DFT results

- CdCu<sub>2</sub>GeSSe<sub>3</sub> [Cm]: HSE06 hybrid DFT calculated smallest direct band-gap energy E<sub>g</sub>,dir 1.02 eV, calculated SOC-corrected band gap 0.97 eV